1. Mg3Al14O24 (Cm, #8), silicon substitutional on aluminum (SiAl), 2a (0.67, 0, 0.67), allowed μ_i giving the lowest defect ΔH_f: r2SCAN with HSE06 band edges formation energy with Fermi level in mid gap -0.05 eV
2. K2Ni(SO4)2·6H2O (P21/c), (10-2) surface, ending in half a plane of H over half a plane of H and H: r2SCAN+U surface energy 0.27 J/m2
3. tetragonal scheelite BiVO₄, substitutional Ce on the Bi site: r2SCAN with HSE06 band edges zero phonon line (hole capture at charge 0) 1.87 eV, relaxation energy (hole capture at charge 0) 0.60 eV, mean phonon energy (hole capture at charge 0) 70 meV, lower bound on the Huang Rhys factor (hole capture at charge 0) 8.6, classical barrier to nonradiative capture (hole capture at charge 0) 0.67 eV, emission peak if radiative (hole capture at charge 0) 1.27 eV
4. monoclinic silver(I) carbonate, silver vacancy defect (VAg), reservoirs: phases into which the host would decompose: r2SCAN with HSE06 band edges formation energy with Fermi level in mid gap 0.39 eV
5. ZnInGaO4 (indium gallium zinc oxide) (R3m, #160), arsenic substitutional on oxygen (AsO), site at 0 0 0.36, multiplicity 3, Wyckoff letter a: DFT-HSE06 (remark: further charges may be stable) zero phonon line (hole capture at charge -1) 2.50 eV, relaxation energy (hole capture at charge -1) 0.70 eV, mean phonon energy (hole capture at charge -1) 51 meV, lower bound on the Huang Rhys factor (hole capture at charge -1) 13.6, classical barrier to nonradiative capture (hole capture at charge -1) 1.15 eV, emission peak if radiative (hole capture at charge -1) 1.80 eV
6. K2MnP2S6 (P2_1/c, #14), (011)-oriented surface, terminated by KS2 over K: r2SCAN+rVV10 surface energy 0.19 J/m2
7. Sc3MoO6 (R-3, #148), (10-11)-oriented surface, terminated by a half layer of Mo over O, from the bulk band edges: r2SCAN+U electron affinity 1.97 eV
8. Ca3Al2P4 (C2/c, #15), native aluminum interstitial (Al_i), growth conditions giving the lowest defect formation energy: r2SCAN with HSE06 band edges formation energy with Fermi level at valence band top (charge +3) -0.65 eV, formation energy with Fermi level at valence band top (charge +2) 0.36 eV, formation energy with Fermi level at valence band top (charge +1) 1.66 eV, formation energy with Fermi level at valence band top (charge 0) 3.19 eV, formation energy with Fermi level at valence band top (charge -1) 4.99 eV
9. CuAlBr4 (P-42c), Si on Al's site: r2SCAN+rVV10 with HSE06 band edges emission width at 300 K (hole capture at charge 0) 0.55 eV
10. romarchite (stannous oxide), indium substitutional on tin (InSn), growth conditions giving the lowest defect formation energy: r2SCAN+rVV10 with HSE06 band edges formation energy with Fermi level in mid gap 0.51 eV
11. SrPdAgGe2 (I-4m2), (001) surface, ending in half a plane of Sr over Ge: DFT-r2SCAN tensile surface stress averaged over directions 0.1 N/m
12. orthorhombic inverse perovskite Sr3SiO, fluorine substitutional on oxygen (FO), growth conditions giving the lowest defect formation energy: r2SCAN+rVV10 with HSE06 band edges formation energy with Fermi level at valence band top (charge +1) 0.02 eV, formation energy with Fermi level at valence band top (charge 0) 0.71 eV
13. Co2ZnGa (I4/mmm, #139), (001)-oriented surface, terminated by ZnGa over 2 Co: DFT-r2SCAN work function 3.39 eV
14. Cd2Zn2TeSe3 (C2, #5), (101)-oriented surface, terminated by ZnSe over Cd2TeSe: r2SCAN+rVV10 surface energy 0.47 J/m2
15. spinel CdRh2O4, (111)-oriented surface, terminated by a half layer of Rh over Cd, from the bulk band edges: DFT-r2SCAN electron affinity 2.75 eV
16. CaAgAs (P-62m, #189), (10-10)-oriented surface, terminated by a half layer of CaAgAs over Ag: DFT-r2SCAN work function 3.35 eV
17. h-boron nitride (P6_3/mmc, #194), vacancy–vacancy complex (VB–VN): DFT-HSE06 (remark: the host may rearrange around v_B–v_N(+2); the host may rearrange around v_B–v_N(+1)) transition level above valence band (+2/+1) 0.20 eV, transition level below conduction band (+2/+1) 5.35 eV
18. BaTa2O6 (barium metatantalate) (P-31m, #162), nitrogen substitutional on oxygen (NO): r2SCAN with HSE06 band edges (remark: further charges may be stable) unpaired electrons (charge +3) 0.00, unpaired electrons (charge +2) 1, unpaired electrons (charge +1) 0.00, unpaired electrons (charge -1) 0.00
19. ScPd2Pb (Fm-3m, #225), (111)-oriented surface, terminated by a half layer of Pb over Pd: DFT-r2SCAN work function 4.48 eV
20. Cu2Al2Te3S (C2, #5), hydrogen interstitial (H_i): r2SCAN+rVV10 with HSE06 band edges zero phonon line (electron capture at charge +1) 1.22 eV, relaxation energy (electron capture at charge +1) 1.17 eV
21. Ba5Si8O21 (C2/c, #15), neutral oxygen vacancy defect (VO), Wyckoff 4e, x = 0, y = 0.95, z = 0.25, oxygen-rich growth conditions: DFT-r2SCAN defect formation energy 5.33 eV
22. boron trioxide-II, copper interstitial (Cu_i): r2SCAN with HSE06 band edges (remark: further charges may be stable) zero phonon line (electron capture at charge +2) 8.43 eV, relaxation energy (electron capture at charge +2) 1.26 eV, emission peak if radiative (electron capture at charge +2) 7.17 eV, emission width at 300 K (electron capture at charge +2) 0.87 eV
23. ZnCN2 (zinc cyanamide) (I-42d, #122), indium substitutional on zinc (InZn): r2SCAN with HSE06 band edges zero phonon line (hole capture at charge -1) 2.82 eV, relaxation energy (hole capture at charge -1) 1.12 eV, mean phonon energy (hole capture at charge -1) 60 meV, lower bound on the Huang Rhys factor (hole capture at charge -1) 18.8, classical barrier to nonradiative capture (hole capture at charge -1) 0.64 eV, emission peak if radiative (hole capture at charge -1) 1.70 eV
24. Ni3In (P6_3/mmc, #194), (10-11)-oriented surface, terminated by 2 Ni over NiIn: DFT-r2SCAN surface energy 1.76 J/m2
25. alpha-stannous tungstate: DFT-r2SCAN energy above hull 2 meV/atom, cohesive energy 5.79 eV/atom, density 7.36 g/cm³, formation energy with spin-orbit coupling -2.008 eV/atom; vs expt.: SnWO4 (phase not stated): formation enthalpy -1163 kJ/mol (298 K)
26. CaMn4Al8 (I4/mmm), (110) surface, ending in 2 Al over 2 Al and 2 Mn: DFT-r2SCAN work function 4.15 eV
27. MgZn7O8 (Cm), (021) surface, ending in MgZn3O4 over Zn4O4, from the bulk band edges: DFT-HSE06 ionization energy 6.71 eV
28. CaMn2Bi2 (P2_1/m, #11), (001)-oriented surface, terminated by Bi over Mn, from the bulk band edges: DFT-r2SCAN ionization energy 4.32 eV
29. ZrPtSn (F-43m), (110) surface, ending in ZrPtSn over ZrPtSn, from the bulk band edges: DFT-r2SCAN electron affinity 3.46 eV
30. LiYCu2P2 (P-3m1, #164), (01-11)-oriented surface, terminated by a half layer of Li over Cu: DFT-r2SCAN tensile surface stress averaged over directions 1.2 N/m
31. Zn3BeS4 (I-42m, #121), beryllium vacancy defect (VBe): r2SCAN with HSE06 band edges (remark: further charges may be stable) transition level above valence band (+2/0) 0.50 eV, transition level below conduction band (+2/0) 3.50 eV, transition level above valence band (-1/-2) 1.38 eV, transition level below conduction band (-1/-2) 2.62 eV
32. O3-NaRhO2, magnesium substitutional on sodium (MgNa): r2SCAN with HSE06 band edges (remark: further charges may be stable) zero phonon line (hole capture at charge 0) 2.67 eV, relaxation energy (hole capture at charge 0) 0.73 eV, mean phonon energy (hole capture at charge 0) 55 meV, lower bound on the Huang Rhys factor (hole capture at charge 0) 13.3, classical barrier to nonradiative capture (hole capture at charge 0) 1.27 eV, emission peak if radiative (hole capture at charge 0) 1.93 eV